Within r²SCAN+rVV10, a barium atom occupying a gallium lattice site in cubic gallium antimonide is found to have a nearest-neighbour Ba–Sb distance, charge state +1 of 3.19 angstrom, a Δr(Ba) from the lattice site, q = +1 of 1.45 angstrom, a nearest-neighbour Ba–Sb distance, charge state 0 of 3.21 angstrom, a Δr(Ba) from the lattice site, q = 0 of 1.45 angstrom, a nearest-neighbour Ba–Sb distance, charge state -1 of 3.13 angstrom and a Δr(Ba) from the lattice site, q = -1 of 1.37 angstrom.